Computed values

Pb2SnHgTe4 (P4/mmm), +4.5% biaxial strain in the (110) plane, other dimensions held
functional: GGA-PBEsol
mean distance to the nearest neighbour: 3.142 Å
shortest distance from Hg to its first shell of neighbours: 3.139 Å
longest distance from Hg to its first shell of neighbours: 3.463 Å

wurtzite CdSe, +1.5% biaxial strain parallel to (0001)
functional: r²SCAN
remark: without LO-TO splitting
top optical phonon: 182 cm⁻¹

NbPbO3 (Pm-3m, #221)
functional: AM05
volume: 13 Å³ per atom

Ge3SSe2 (I4/mmm)
functional: GGA-PBEsol
volume: 21 Å³ per atom

Zn5Se2Te3 (Cm, #8)
functional: WC
remark: doubtful: it includes the strain energy of another functional's geometry
energy of formation: -0.4 eV per atom

Rb2MgCaF6 (Fm-3m, #225), +0.5% uniaxial strain parallel to [001]
functional: HSE06@PBE
computed smallest direct gap: 8.896 eV

Mg2Zn3O5 (Cm), -1% biaxial strain in the (001) plane
functional: rigid-ion Morse (force field)
energy relative to the unstrained cell: 0.839 meV/atom
mean in-plane stress, positive in tension: -1.159 GPa

InSc2N3 (C2/m, #12), -2.4% biaxial strain parallel to (001)
functional: DFT-LDA
remark: doubtful
energy relative to the unstrained cell: 19.69 meV/atom